Simulation summary

According to r²SCAN, Ta₅W₄Al (P4/mmm) has a unit-cell edge length a of 3.275 Å, a lattice parameter c of 15.66 Å, a D_calc of 16.48 g/cm3, a nearest-neighbor distance averaged over all atoms of 2.777 Å and a shortest interatomic distance d_min of 2.740 Å.
According to r²SCAN, W substituting for Ta (WTa) in Ti₃TaIn₂C₂ (P3m1) (1 out of 4) has a unit-cell edge length a of 3.116 Å, a lattice parameter c of 14.24 Å, an average distance from the dopant site to its 3 nearest neighbors of 2.157 Å and a ΔV_atom/V_atom of -0.669 %.